| Compound | Symmetry | Theory | Mean atomic volume [Å³ per atom] |
|---|---|---|---|
| Ge3Ir2Te3 | R-3 | r2SCAN+rVV10 | 22.6 |
| BaLaNi<sub>2</sub>P<sub>2</sub> | P6<sub>3</sub>/mmc | r2SCAN | 20.6 |